formula; space group; case; lab value; theory; remark; result
D03-ordered triiron aluminide; -; at 5 GPa; Fe3Al (D03, Fm-3m) at ambient pressure: ordered moment = 2.14 μB (for Fe, the other Fe site, not Fe1); WC; -; "average electron speed at the Fermi level 2.238 10⁵ m/s; maximum local spin moment 2.259 μB"
InAl₃P₂As₂; Pmm2; +1.6% uniaxial strain along [100]; -; PBEsol+D3; -; hole eff. mass (directional harmonic avg.) 0.240 m_e
CuZnO₂; P2₁/m; -; -; rVV10; -; cell volume per atom 11.6 Å3/atom
ScAl₃O₆; Cm; +2.4% biaxial strain in the (100) plane; -; WC; -; cell volume per atom 10.5 Å3/atom
Co₃Ni₂Si₁₀; Immm; -1% biaxial strain in the (100) plane; -; GFN1-xTB (tight binding); -; cell volume per atom 13.9 Å3/atom
Fe₂CoPt; Cmmm; on the lattice of Fe2CoNi; -; GGA-PBEsol; -; "average electron speed at the Fermi level 2.884 10⁵ m/s; maximum local spin moment 2.357 μB"
La₂Ni₇As₄; Pmn2₁; -; -; GGA-PBE; -; formation energy per atom -0.67 eV/atom
Ga₃PSb₂; Imm2; -; -; r²SCAN; -; largest Ga–ligand distance in the first coordination shell 2.654 Å
GST124; -; 2D form; -; RPBE+SOC; -; formation energy per atom -0.11 eV/atom
ferrous chloride; P4₂/mnm; -; FeCl2 (hexagonal, R-3m): density = 3.16 g/cm³ (298 K); GGA-PBE; not the ground state; "lattice parameter a 5.946 Å; cell parameter along the c axis 3.578 Å; calculated density 3.328 g/cc; nearest-neighbor distance averaged over all atoms 2.443 Å; shortest Cl nearest-neighbour distance 2.443 Å; largest Cl–ligand distance in the first coordination shell 2.540 Å"
Ta₂WCN₂; Pm; -; -; GGA-PBE; -; calculated E_gap 0.00 eV
MgZn₂S₃; P3m1; +3% biaxial strain in the (0001) plane, other dimensions held; -; PET-OMAD-S+D3(BJ) (machine-learned potential); -; lowest zone-center optical phonon frequency (negative if imaginary) 61.35 cm-1